Simulation summary

Task: estimate the r2SCAN, with faces that PET-OMat relaxed and DFT didn't result for Au3Sn4U3 in I-43d (face: (1 0 0)).
Answer: energy of formation for a particle size of 5 nm, from surface slabs optimised solely by an ML potential -0.232 eV atom⁻¹